{"formula": "TiZrHfSe6", "sg": "P312", "xc": "vdW-DF-cx", "remark": "doubtful: it includes the strain energy of another functional's geometry", "formation energy per atom [eV per atom]": -1.3}
{"formula": "In4AgNiCo5Pd", "sg": "Pmm2", "xc": "PBE", "formation energy per atom [eV per atom]": 0.2}
{"formula": "NbMoS4", "sg": "C2/m", "case": "sheet, 1 layer", "xc": "PET-OMAD-S (machine-learned potential)", "remark": "doubtful: it includes the strain energy of another functional's geometry", "formation energy per atom [eV per atom]": -1.0}
{"formula": "Nb2TaSr3O9", "sg": "P-3m1", "xc": "PBE", "remark": "doubtful: it includes the strain energy of another functional's geometry", "formation energy per atom [eV per atom]": -2.9}